Ru in P63/mmc, hexagonal, interstitial H paired with Mn substituting for Ru, 96-site cell, d_pair = 1.91 Å, 4 host neighbors in common, CN(H–Ru) = 5 by DFT (r2SCAN) => excess relaxation volume of the pair over the two separated defects combined -0.2 Å3, maximum host-atom displacement 0.04 Å, net Bader charge of manganese 0.71 e, minimum Mn-Ru distance 2.60 Å, offset Δr(Mn) from the lattice site 0.06 Å, net Bader charge of hydrogen -0.25 e